Computed values

Calculations on the intrinsic stacking fault on (111) in a random fcc Ir0.25Rh0.75 alloy (without segregation) with DFT (r2SCAN) (remark: rough) yield an expansion normal to the fault plane of -0.01 angstrom. Calculations on the coherent twin boundary on (111) in BeSe (F-43m) (a rotation twin) with DFT (r2SCAN) yield an expansion normal to the fault plane of 0.017 angstrom and a fault-induced potential step ΔV (electron potential energy), crossing towards the cation face of -0.005 eV. Calculations on the antiphase boundary on (110) in cadmium telluride (CdTe) (F-43m) (translated parallel to the fault from the ideal position, 10×10²⁰ valence-band holes per cm³) with DFT (r2SCAN) yield an expansion normal to the fault plane of 0.058 angstrom. With DFT (r2SCAN), we obtain for the extrinsic stacking fault on (111) in cadmium sulfide (CdS) (F-43m) an expansion normal to the fault plane of -0.009 angstrom and a fault-induced potential step ΔV (electron potential energy), crossing towards the cation face of 0.075 eV. Calculations on the halfway point of the 1/2[1-11](110) slip path in a random bcc W0.917Ru0.083 alloy (no solute enrichment or depletion) with DFT (r2SCAN) (remark: rough) yield an expansion normal to the fault plane of 0.17 angstrom. Calculations on the intrinsic stacking fault on (111) in silicon (Si) (Fd-3m) (ε⊥ = +3% (tension positive), energies as enthalpies at the resulting constant normal stress) with DFT (r2SCAN) yield an expansion normal to the fault plane of 0.029 angstrom. Calculations on the I1 stacking fault on (0001) in osmium (Os) (P6_3/mmc) (2% biaxial tensile strain in the plane) with DFT (r2SCAN) (remark: rough) yield an expansion normal to the fault plane of 0.04 angstrom. With DFT (r2SCAN), we obtain for random hcp Ru0.917W0.083 at half of a 1/3[1-100] displacement on (0001) (no solute enrichment or depletion) (remark: rough) an expansion normal to the fault plane of 0.10 angstrom. Calculations on random hcp Ru0.833Rh0.167 at half of a 1/3[1-100] displacement on (0001) (no solute enrichment or depletion) with DFT (r2SCAN) (remark: rough) yield an expansion normal to the fault plane of 0.10 angstrom. Calculations on the coherent twin boundary on (111) in C (Fd-3m) (under 2% compressive biaxial strain in the plane) with DFT (r2SCAN) yield an expansion normal to the fault plane of 0.024 angstrom. With DFT (r2SCAN), we obtain for the inversion domain boundary of the type IDB* on (10-10) in gallium nitride (GaN) (P6_3mc) (ε∥ = −2% (biaxial, in-plane, tension positive)) an expansion normal to the fault plane of 0.055 angstrom. With DFT (r2SCAN), we obtain for the coherent twin boundary on (111) in aluminum arsenide (AlAs) (F-43m) (rotational twin, εxx = εyy = +2% (x, y in the twin plane)) an expansion normal to the fault plane of 0.015 angstrom and a fault-induced potential step ΔV (electron potential energy), crossing towards the cation face of 0.034 eV.